Calculated properties

Q: What does r2SCAN-D4/SMD//B3LYP-D4 with no outer waters and a literature proton hydration energy give for the aqueous equilibrium C6H7NO6²⁻ ⇌ C6H6NO6³⁻ + H⁺ (ligand, in any protonation state: nitrilotriacetate) (remark: the same calculation in ωB97M-V/SMD missed its lab check; the method's mean absolute error on like measurements is 3.4 log units)?
A: The negative base-10 logarithm of the acid dissociation constant at 25 °C is 17.7.

Q: What does scalar-relativistic MP2 give for a two-atom system of uncharged F and Y in free space (lowest electronic state found, relative to the separate atoms) (remark: not checked against measurements)?
A: The interatomic potential energy U(r) at r = 1 Å is 47.39 eV, the interatomic potential energy U(r) at r = 1.1 Å is 27.26 eV, the interatomic potential energy U(r) at r = 1.2 Å is 14.52 eV, the interatomic potential energy U(r) at r = 1.3 Å is 6.120 eV, the interatomic potential energy U(r) at r = 1.4 Å is 0.555 eV and the interatomic potential energy U(r) at r = 1.5 Å is -3.047 eV.

Task: estimate the RPBE//r2SCAN+rVV10 result for the reaction Si2H6(g) → Si2H5* + H* (dissociative adsorption) at two neighbouring rebonded atoms at a step's foot (bare Ge and bare Ge) on 2×1-reconstructed Si(001) with rebonded SB steps, otherwise H-terminated (4.73 nm² cell) (remark: r2SCAN+rVV10 missed its lab check on barriers).
Answer: transition-state energy relative to the adsorbed state 0.18 eV, energy of the transition state above the separated reactants 0.26 eV, activation energy of the reverse reaction 1.63 eV and ΔE‡_overall, largest rise from any state to a subsequent one 0.26 eV

Task: estimate the HSE06-D3//r2SCAN+rVV10 result for Mo(CO)6 adsorbed on bare InP(110) (coverage 0.68 per nm², intact) (remark: the same calculation in r2SCAN+rVV10 missed its lab check).
Answer: binding energy to the surface (negative if bound) -0.77 eV

Q: What does r2SCAN+rVV10 give for a surface Ru atom (bonded to 9 Ru, and to O and C of the adsorbate; 1.2 Å below the adsorbate-free surface's top heavy atom) beside intact adsorbed COS on (2×2)-O_hcp/Ru(0001) at θ_O = 0.25 (coverage 0.99 per nm²) (remark: partly dissociated, with a bond stretched by over 18%; at best metastable, as a reacted form is lower)?
A: The lower end of the Ru–Ru bond-length range is 2.57 Å, the max. Ru-Ru bond distance is 2.76 Å, the Ru–O(ads) bond length is 2.26 Å and the Ru–C(ads) bond length is 2.45 Å.

Task: estimate the ωB97M-V//ωB97X-D3(BJ) result for the gas-phase dissociation BHF → BH + F (remark: not checked against measurements).
Answer: BDE(0 K) 6.28 eV

Q: What does r2SCAN give for NiSi (nickel monosilicide) (Pnma, #62) (MnP-type structure, axes b < a < c, in shear on (101) along [010], other stresses relaxed)?
A: The elastic strain energy per atom at a shear strain of 1.4% is 0.9 meV per atom, the elastic strain energy per atom at a shear strain of 3.5% is 5.9 meV per atom, the elastic strain energy per atom at a shear strain of 7% is 23.4 meV per atom, the elastic strain energy per atom at a shear strain of 8.8% is 36.2 meV per atom, the elastic strain energy per atom at a shear strain of 10.5% is 51.2 meV per atom and the elastic strain energy per atom at a shear strain of 11.4% is 59.6 meV per atom.

Task: estimate the r2SCAN+rVV10 result for the reaction Ru(tmm)(CO)3 → Ru(tmm)(CO)2* + CO (Ru(tmm)(CO)3 = tricarbonyl(trimethylenemethane)ruthenium) at a full inhibitor layer of HCOOH (bound by HCOOH + OH* → CHO2* + H2O; 1.4 per nm²) on methylated amorphous SiO2 (a model of SiOCH), with 2.8 Si-CH3 and 1.4 OH per nm² (1.45 nm² cell) (remark: not checked against measurements; one patch of a glass that a learned potential made; the slab may have a lower form).
Answer: reaction energy to the adsorbed products, relative to the separated reactants 0.95 eV and E(separated products) − E(separated reactants) 1.17 eV